{"formula": "beta-Ga2O3", "case": "Bi at the Ga position, charge +1, spin 1/2, on the Ga site with 6 O at a mean 2.00 Å, about Cs symmetry, nucleus: Bi with 6 O at 2.14 to 2.25 Å, part of the defect and with the most spin", "xc": "r2SCAN on HSE06 geometries", "remark": "the isotropic part lacks core polarization", "Fermi contact hyperfine coupling of ²⁰⁹Bi [MHz]": 28730, "anisotropic ²⁰⁹Bi hyperfine constant b (A∥ = a + 2b) [MHz]": -7.04}